compound & space group & system & functional & result \\
\hline
potassium copper niobium selenide K₃Cu₃Nb₂Se₈ & No. 15 & - & r2SCAN+rVV10 & net spin moment 0.00 μ_B/atom \\
In3AsSe2S & Cm & (201) surface & r2SCAN+rVV10 & γ_surf 0.54 J m-2 \\
intermetallic AuGaSn & No. 129 & - & r2SCAN+rVV10 & crystallographic density Dx 9.83 g/cc; decomposition energy (negative if stable) 48 meV atom⁻¹; atomization energy per atom 3.55 eV per atom; D(EF) 0.32 per eV per atom \\
copper scandium oxide Cu₂Sc₂O₅ & No. 33 & - & r2SCAN+U & net spin moment 0.00 μ_B/atom \\